Computed values

crystal	symmetry	method	mean atomic volume [Å^3/atom]
Y<sub>6</sub>PO<sub>12</sub>	R-3	SevenNet-l3i5 (machine-learned potential)	13.2
MoRu	P2<sub>1</sub>/m	DFT (PBEsol)	14.4
Sc<sub>3</sub>Zr	P4/mmm	r2SCAN meta-GGA	24.5
Ti<sub>2</sub>Ru	Cmcm	DFT (PBEsol)	14.8